## bare Mo(110) versus amorphous Si3N4 with 4.3 F and 4.3 NH per nm², initial uptake of MoCl5 after the inhibitor (dimethylamino)trimethylsilane (100 Pa; a layer with a one-molecule gap in each cell wherever it stays), precursor at 10 Pa
transition-state theory on rev-vdW-DF2//r2SCAN+rVV10 (no better than guessing on published processes) results
remark: this method missed its lab check on sticking probabilities; first steps on ideal surfaces, not a film's selectivity; one patch of a glass that a learned potential made; the limits are for a further step that takes 1 s or no time; the slab has a lower form; this approach missed its lab check on selectivity; uptake on Mo(110) may be too high
lower limit of log10 of the uptake rate on Mo(110) over that on fluorinated Si3N4 (250 °C): 1.5
lower limit of log10 of the uptake rate on Mo(110) over that on fluorinated Si3N4 (400 °C): 2.2
lower limit of log10 of the uptake rate on Mo(110) over that on fluorinated Si3N4 (550 °C): 2.5
upper limit of log10 of the uptake rate on Mo(110) over that on fluorinated Si3N4 (250 °C): 4.8
upper limit of log10 of the uptake rate on Mo(110) over that on fluorinated Si3N4 (400 °C): 4.7
upper limit of log10 of the uptake rate on Mo(110) over that on fluorinated Si3N4 (550 °C): 4.6